Computed values

crystal  space group  theory  remark  energy of mixing from BaCaF2 and BaSrF2 in the R-3m structure [meV/atom]
Ba3Sr2CaF6  C2/m  AM05  doubtful: it includes the strain energy of another functional's geometry  2.151